Calculations on the dissociative attachment process e + C<sub>2</sub>F<sub>5</sub>CH<sub>2</sub>OH → H⁻ + CF<sub>3</sub>CF<sub>2</sub>CH<sub>2</sub>O in the gas phase (parent molecule: 2,2,3,3,3-pentafluoro-1-propanol) with PBE0-D3(BJ)//ωB97X-D3(BJ) (remark: not checked against measurements) yield a thermochemical threshold E<sub>th</sub>(0 K) of 3.73 eV.
Calculations on the gas-phase dissociative ionization e⁻ + BH(NEt2) → BH + NEt2⁺ (rearranged) + 2 e⁻ with ωB97M-V//ωB97X-D3(BJ) (remark: not checked against measurements) yield a thermochemical threshold E<sub>th</sub>(0 K) of 9.61 eV.
Calculations on the gas-phase dissociative electron attachment e⁻ + ZnCl(StBu) → Zn(StBu)⁻ + Cl with PBE0-D3(BJ)//ωB97X-D3(BJ) (remark: not checked against measurements) yield a thermochemical threshold E<sub>th</sub>(0 K) of 2.85 eV.
Calculations on dissociative electron attachment to gas-phase ZnClBr yielding ZnCl⁻ + Br with r2SCAN-D4//ωB97X-D3(BJ) (remark: not checked against measurements) yield a thermochemical threshold E<sub>th</sub>(0 K) of 1.81 eV.
With r2SCAN-D4//ωB97X-D3(BJ), we obtain for the gas-phase dissociative electron attachment e⁻ + GeCl3(NEt2) → GeCl3⁻ + NEt2 (remark: not checked against measurements) a thermochemical threshold E<sub>th</sub>(0 K) of -1.00 eV.
With ωB97M-V//ωB97X-D3(BJ), we obtain for H⁺ fragment ion production via e⁻ + CH2(SiCl3)2 → SiCl3CHSiCl3 + H⁺ + 2e⁻ in the gas phase (parent molecule: bis(trichlorosilyl)methane) (remark: not checked against measurements) a thermochemical threshold E<sub>th</sub>(0 K) of 17.74 eV.
With r2SCAN-D4//ωB97X-D3(BJ), we obtain for the gas-phase dissociative ionization e⁻ + VO(OMe)3 → VO(OMe)2⁺ + OCH3 + 2 e⁻ (remark: not checked against measurements) a thermochemical threshold E<sub>th</sub>(0 K) of 11.58 eV.
With ωB97M-V//ωB97X-D3(BJ), we obtain for the gas-phase dissociative ionization e⁻ + Ga(CH2tBu)Cl2 → Ga(CH2tBu)Cl + Cl⁺ + 2 e⁻ (remark: not checked against measurements) a thermochemical threshold E<sub>th</sub>(0 K) of 17.36 eV.
With ωB97M-V//ωB97X-D3(BJ), we obtain for the gas-phase ion-pair formation e⁻ + C2HF3 → CF2=CH⁺ + F⁻ + e⁻ (parent molecule: trifluoroethylene) (remark: not checked against measurements; a ground state's spin is unsure) a thermochemical threshold E<sub>th</sub>(0 K) of 11.96 eV.
With r2SCAN-D4//ωB97X-D3(BJ), we obtain for the gas-phase dissociative electron attachment e⁻ + SiClBrI → SiBrI⁻ + Cl (remark: not checked against measurements) a thermochemical threshold E<sub>th</sub>(0 K) of 1.41 eV.
With r2SCAN-D4//ωB97X-D3(BJ), we obtain for the gas-phase ion-pair formation e⁻ + V(O)Me → VMe⁺ + O⁻ + e⁻ (remark: not checked against measurements; a structure keeps a stray imaginary mode) a thermochemical threshold E<sub>th</sub>(0 K) of 12.05 eV.
Calculations on the gas-phase ion-pair formation e⁻ + HfCp(OH) → Hf(OH)⁺ + Cp⁻ + e⁻ with CCSD(T)//ωB97X-D3(BJ) (remark: not checked against measurements) yield a thermochemical threshold E<sub>th</sub>(0 K) of 8.96 eV.
Calculations on the electron-induced dipolar dissociation of gaseous SiHI into I⁻ and SiH⁺ with ωB97M-V//ωB97X-D3(BJ) (remark: not checked against measurements) yield a thermochemical threshold E<sub>th</sub>(0 K) of 7.79 eV.
Calculations on the gas-phase ion-pair formation e⁻ + EtCHO → CH2CHO⁻ + CH3⁺ + e⁻ (parent molecule: propanal) with B2GP-PLYP-D3(BJ)//ωB97X-D3(BJ) (remark: not checked against measurements) yield a thermochemical threshold E<sub>th</sub>(0 K) of 11.45 eV.
Calculations on the gas-phase dissociative electron attachment e⁻ + SiF2(NMe2) → SiF2⁻ + NMe2 with ωB97M-V//ωB97X-D3(BJ) (remark: not checked against measurements) yield a thermochemical threshold E<sub>th</sub>(0 K) of 1.66 eV.
Calculations on the gas-phase reaction e + SbF<sub>5</sub> → SbF<sub>4</sub> + F⁺ + 2e with CCSD(T)//ωB97X-D3(BJ) (remark: not checked against measurements) yield a thermochemical threshold E<sub>th</sub>(0 K) of 21.85 eV.
Calculations on e + HfF<sub>2</sub>(NH<sub>2</sub>) → F + HfF(NH<sub>2</sub>)+ + 2e (dissociative ionization, gas phase) with B2GP-PLYP-D3(BJ)//ωB97X-D3(BJ) (remark: not checked against measurements) yield a thermochemical threshold E<sub>th</sub>(0 K) of 13.63 eV.
Calculations on the gas-phase DEA channel WF<sub>3</sub>(NH<sub>2</sub>) + e⁻ → WF<sub>3</sub>⁻ + NH<sub>2</sub> with ωB97M-V//ωB97X-D3(BJ) (remark: not checked against measurements) yield a thermochemical threshold E<sub>th</sub>(0 K) of 2.55 eV.
Calculations on the gas-phase dissociative ionization e⁻ + SnMe(NH2)2 → SnMe(NH2) + NH2⁺ + 2 e⁻ with PBE0-D3(BJ)//ωB97X-D3(BJ) (remark: not checked against measurements) yield a thermochemical threshold E<sub>th</sub>(0 K) of 12.72 eV.
With ωB97M-V//ωB97X-D3(BJ), we obtain for the dissociative attachment process e + TaCl<sub>2</sub>I → Cl⁻ + TaClI in the gas phase (remark: not checked against measurements; a ground state's spin is unsure) a thermochemical threshold E<sub>th</sub>(0 K) of 1.28 eV.
Calculations on e + C<sub>2</sub>F<sub>5</sub>Cl → F + CF<sub>3</sub>CFCl+ + 2e (dissociative ionization, gas phase) (parent molecule: chloropentafluoroethane) with CCSD(T)//ωB97X-D3(BJ) yield a thermochemical threshold E<sub>th</sub>(0 K) of 13.93 eV.
Calculations on the gas-phase dissociative ionization e⁻ + AsF2Br → AsF2⁺ + Br + 2 e⁻ with B2GP-PLYP-D3(BJ)//ωB97X-D3(BJ) (remark: not checked against measurements) yield a thermochemical threshold E<sub>th</sub>(0 K) of 11.87 eV.
With ωB97M-V//ωB97X-D3(BJ), we obtain for the gas-phase dissociative ionization e⁻ + Ni(OMe)2 → Ni(OMe)⁺ + OCH3 + 2 e⁻ (remark: not checked against measurements) a thermochemical threshold E<sub>th</sub>(0 K) of 11.44 eV.
With ωB97M-V//ωB97X-D3(BJ), we obtain for the gas-phase dissociative ionization e⁻ + SbCl2(NHMe) → SbCl2⁺ + NHMe + 2 e⁻ (remark: not checked against measurements) a thermochemical threshold E<sub>th</sub>(0 K) of 10.95 eV.